Crystal  Space group  System  Functional  Remark  Result
B2 RuGa  -  structure optimized with r2SCAN  PBEsol + Boltzmann transport with a constant mean free path  the same calculation in r2SCAN missed its lab check  ordinary Hall coefficient R$_{0}$ in the weak-field limit at 295 K (negative for electron-like carriers) 1.33 ×10⁻¹⁰ m³/C
0.5 ML O(3-fold hollow)/Mo(110)-(2×1)  -  surface Mo atom (bonded to O and 10 Mo, and to F of the adsorbate; 1.1 Å below the adsorbate-free surface's top heavy atom; one of 4 alike) beside reacted F2 (split into 2 × F (on Mo)), adsorbed at a surface density of 0.89 × 10¹⁴ per cm²  RPBE ΔSCF on r2SCAN+rVV10 geometries  its lab check passed, but had no case like this; other products may be lower  Mo 3d5/2 XPS peak position on a Fermi-referenced binding-energy scale calibrated with one measured line 228.08 eV; E$_{B}$(Mo 3d5/2) − E$_{B}$(substrate Mo 3d5/2) 0.18 eV
non-crystalline InGaZnO$_{4}$  -  Zn atom (neighbours O at 1.96, 1.97, 1.97 and 2.08 Å; H at 1.73 Å; nearest metal Zn at 2.79 Å; 1.73 Å from the defect) at interstitial H (charge 0; as H on metal; nearest metals Zn at 1.7 Å, Zn at 1.8 Å, In at 2.4 Å, Zn at 2.5 Å and In at 3.2 Å)  HSE06 on r2SCAN geometries  a learned potential made the glass; the isotropic part lacks core polarization; this form is never the stable one in HSE06  zinc-67 isotropic hyperfine constant -42.8 MHz; ⁶⁷Zn hyperfine principal value (smallest in magnitude) -30.2 MHz; intermediate-magnitude principal value of the ⁶⁷Zn hyperfine tensor -42.2 MHz; largest-magnitude principal component of the zinc-67 hyperfine interaction -56.2 MHz
m-ZrO$_{2}$($\bar{1}$11), clean surface  -  reaction Zr* + CH3OH(g) → Zr(OCH3)* + H* (on O) at a top Zr atom (originally bonded to 6 O), 1.33 nm² supercell  r2SCAN+rVV10  not checked against measurements  ΔE$_{uptake}$ of the ligand -1.76 eV
methylated a-SiO$_{2}$ (SiOCH model) with 2.8 Si-CH$_{3}$ and 1.4 OH per nm²  -  reaction [C4H9O3P]H* + RuCp2 → [C4H9O3P]Ru(C5H5)* + CpH (RuCp2 = bis(cyclopentadienyl)ruthenium) at a full inhibitor layer of butylphosphonic acid (bound by BuPO3H2 + OH* → PC4H10O3* + H2O; 0.7 per nm²), surface cell area 1.45 nm²  HSE06-D3(BJ)//r2SCAN+rVV10  not checked against measurements; one patch of a glass that a learned potential made; the slab may have a lower form  apparent activation energy relative to the separated reactants 1.60 eV; barrier height measured from the adsorbed state 2.44 eV; reaction energy to the adsorbed products, relative to the separated reactants 0.64 eV; reaction energy from the separated reactants to the separated products 1.77 eV
glassy HfO$_{2}$  -  one Ar atom, guest at the saddle point in one glass model's migration bottleneck, inside a ring with 5 Hf and 5 O members, centred 1.35 Å from the nearest atom before gas insertion, tightest contact Ar to O 2.39 Å  r2SCAN+rVV10  a learned potential made the glass; bonds of the glass change; a lower path may be missing  net charge on the Ar atom by Bader partitioning -0.04 e; max. atomic displ. (host atoms) 1.41 Å; glass deformation energy E$_{def}$ 4.30 eV
4H-silicon carbide  -  H at an interstitial site, M$_{tot}$ = 1 μ_B at q = 0, M$_{tot}$ = 0 μ_B at q = -1, metastable state at q = -1  r²SCAN  one charge is never the lowest (negative U); this method missed its lab check  (0/1−) thermodynamic transition level above the valence band edge 0.85 eV; (0/1−) thermodynamic transition level below the conduction band edge 1.76 eV
one Ag atom on a free-standing octahedral (1T) TiS$_{2}$ monolayer missing one S atom from its upper face  -  -  HSE06+rVV10 on r2SCAN+rVV10 geometries  not checked against measurements; assumes that the spin changes freely  out-of-plane diffusion barrier across the sheet from the top side, from the landing site 1.95 eV; penetration barrier from below, relative to the landing site 2.00 eV
gaseous GeH3F  -  name: fluorogermane  ωB97M-V//ωB97X-D3(BJ)  not checked against measurements; the ion is at best metastable  AEA -0.41 eV; anion vertical detachment energy 1.44 eV
CH$_{2}$C(a) → CHC(a) + H(a) on the Ru(10$\bar{1}$5) facet  -  -  r2SCAN+rVV10//rev-vdW-DF2  not checked against measurements  ΔE$_{rxn}$ (species adsorbed separately) -0.56 eV
the reaction CH3CH(CH3)OH* → CH3CH(CH2)OH* + H* on Rh(111) precovered with 9.9 CO per nm²  -  1.01 nm² cell  RPBE//rev-vdW-DF2  the reactant is unbound in this method, so this means little  reaction barrier measured from the adsorbed reactant 1.43 eV
Al-terminated L12 Al3Sc(100) with 15.7 O atoms per nm², deposited at random and annealed  -  mean of 2 samples, 134 Å² surface cell  r²SCAN  not checked against measurements  k∥-conserving fraction of electron reflection 0.46; electron interband reflection coefficient 0.32
additional O atom in a-TaC  -  in one cell, at the highest saddle of the easiest endless path, with nearby atoms Ta 1.89, Ta 2.03, C 2.30 Å away, without zero-point energy  RPBE on rescaled r2SCAN geometries  not checked against measurements; the glass itself settled at a site, which makes this unsure; a most stable site has a host atom moved to another place, and a lower one may have been missed; for H in metallic glasses such barriers are mostly above the measured ones; a learned potential made the glass  diffusion activation energy E$_{D}$ 3.48 eV
unsupported 6-cation-layer HfO$_{2}$ (101) slab cleaved from the tetragonal P42/nmc phase  -  indexed on a 3.6 × 3.6 × 5.2 Å cell, 1×2 cell, bare, doped with 2 La for Hf and 1 O vacancy per 89 Å² cell, dopants in the middle layers  one-shot HSE06 on r2SCAN+rVV10 orbitals and geometries  not checked against measurements; the doped film is only metastable; the k-mesh can miss a band edge  depth of the valence band maximum below the higher of the two surface vacuum levels 7.88 eV; lower of the two faces' vacuum levels minus the valence band edge energy 7.77 eV; higher-vacuum-level-side electron affinity 2.13 eV; electron affinity E$_{ea}$ of the termination with the lower vacuum energy 2.02 eV; calculated band gap (counting any surface states) 5.75 eV
adlayer of AlCl on the Al termination of Al$_{3}$Ti(110)  -  supercell area of 1.4 nm²  rev-vdW-DF2  -  work function Φ at 0.7 nm⁻² 4.56 eV; mean atoms-in-molecules (Bader) net charge per adsorbate at 0.7 per square nanometre -0.25 e; work function Φ at 2.9 nm⁻² 4.89 eV; mean atoms-in-molecules (Bader) net charge per adsorbate at 2.9 per square nanometre -0.25 e; work function Φ at 5.7 nm⁻² 4.45 eV; mean atoms-in-molecules (Bader) net charge per adsorbate at 5.7 per square nanometre -0.28 e
HfSiO4  I41/amd  In migration by the interstitial mechanism, path: the lowest for long-range travel along one line, charge +3  GGA-PBEsol  not checked against measurements  diffusion energy barrier 0.27 eV